First-principles data

r2SCAN with HSE06 band edges predicts that Hf<sub>Al</sub> in alpha-aluminum oxide (remark: this method missed its lab check) has a most positive stable charge state of 1 e. DD-RSH-CAM predicts that Ca<sub>Ga</sub> in β-gallium(III) oxide (on the 4i site with 6 O neighbours at a mean 2.00 Å) (remark: a lower state may be missing; the carriers may be the host's own; a charge may not be stable; a further charge may be stable; this method missed its lab check) has a most positive stable charge state of 1 e. DD-RSH-CAM predicts that Rh<sub>Ti</sub> in anatase (titania) (remark: a further charge may be stable) has a most positive stable charge state of 3 e and a lowest value of q among the stable charge states of -1 e. r2SCAN with HSE06 band edges gives Al<sub>i</sub> in tetragonal zirconium dioxide (remark: a lower state may be missing; a further charge may be stable) a most positive stable charge state of 3 e and a lowest value of q among the stable charge states of 0.00 e. DFT-HSE06 predicts that C<sub>i</sub> in rhombohedral aluminium fluoride (remark: a lower state may be missing; the guest may have taken a host atom's site; a further charge may be stable; this method missed its lab check) has a most positive stable charge state of 4 e. DD-RSH-CAM gives Ru<sub>Mo</sub> in 2H-molybdenum diselenide [P6<sub>3</sub>/mmc, no. 194] a most positive stable charge state of 1 e and a lowest value of q among the stable charge states of -1 e. DFT-HSE06 predicts that Sb<sub>Zn</sub> in sphalerite zinc(II) selenide has a most positive stable charge state of 2 e and a lowest value of q among the stable charge states of 0.00 e. DD-RSH-CAM predicts that interstitial Ru in alpha-quartz GeO2 [P3121] (remark: a lower state may be missing; a further charge may be stable; the carriers may be the host's own; a charge may not be stable; this method missed its lab check) has a most positive stable charge state of 5 e. r2SCAN with HSE06 band edges predicts that Li<sub>i</sub> in periclase (magnesia) (remark: a lower state may be missing) has a most positive stable charge state of 1 e and a lowest value of q among the stable charge states of 0.00 e. r2SCAN with HSE06 band edges gives As<sub>i</sub> in wurtzite gallium(III) nitride (remark: a lower state may be missing; a further charge may be stable) a most positive stable charge state of 3 e and a lowest value of q among the stable charge states of -1 e. DFT-HSE06 predicts that Pb on In's site in zinc-blende InAs [F-43m] (remark: this method missed its lab check) has a most positive stable charge state of 1 e and a lowest value of q among the stable charge states of 0.00 e. r2SCAN with HSE06 band edges predicts that P<sub>O</sub> in WO<sub>3</sub> (tungsten(VI) oxide) [P2<sub>1</sub>/c, no. 14] (on the 4e site with 2 W neighbours at a mean 1.97 Å) (remark: a lower state may be missing; a further charge may be stable; this method missed its lab check) has a most positive stable charge state of 3 e and a lowest value of q among the stable charge states of 2 e.